First-principles data

| Compound | System | Method | Remark | Result |
|---|---|---|---|---|
| COOH on PF3/Ir(111) at a precoverage of 2.9 PF3/nm² | 1.03 nm² of surface per periodic cell | rev-vdW-DF2 | this method missed its lab check on clean surfaces | E_form (ref. H2O(g), CH4(g), H2(g)) 0.96 eV; weakening of adsorption relative to the clean surface (positive if weaker) -0.06 eV |
| O interstitial in an amorphous In-Zn mixed oxide (In:Zn = 1:3 by moles of metal) | at a site where it rests at charge 0 as a peroxide ion, with O bonded to Zn at 1.94 Å, Zn at 2.08 Å, Zn at 2.15 Å, and O bonded to Zn at 1.99 Å, Zn at 2.14 Å, Zn at 2.29 Å, Fermi level at the conduction band minimum, against ½O2 | HSE06 (relaxed in HSE06) | a learned potential made the glass; not checked against measurements, and a related check on crystals missed; one site in one model; includes a lasting rearrangement of the glass; a lower form of another sort isn't counted | energy of formation for charge state -1 0.94 eV |
| interstitial carbon close to the interface of Al2O3 with the (0001) face of 4H-SiC | 4.0 Å into the amorphous Al2O3 from interface 2, the C face, (000-1), of 4H-SiC against Al2O3, bonded to 1 Al + 2 O at charge +2, bonded to 5 Al at charge -4, Fermi level at the VBM of 4H-SiC, against graphite | r²SCAN | one site in one model; includes a wider rearrangement of the stack; not converged with the cell's size; its depth differs with its charge; not checked against measurements | formation energy for a defect charge of -1 5.73 eV |
| silicon vacancy near the interface of SiO2 with the (001) surface of relaxed Si0.5Ge0.5 | 8.9 Å from interface 2 on the Si0.5Ge0.5 side, 2×Ge + 2×Si neighbours, εF at the Si0.5Ge0.5 VBM, vs. Si | HSE06 | one site in one model; a nearby site is lower; a lower state of another sort isn't counted; not checked against measurements | formation energy for a defect charge of -3 5.63 eV |